HSE06 predicts that CdIn4O8Zn (space group R3m, no. 160) (+1.6% biaxial strain in the (0001) plane, other dimensions held) has a calculated band-gap energy of 1.98 eV.